Al6(C3H8N6)F20·2H2O in P1, gap: G0W0 | G0W0@r2SCAN | theoretical smallest direct gap from G₀W₀, neglecting the electron–hole interaction: 7.68 eV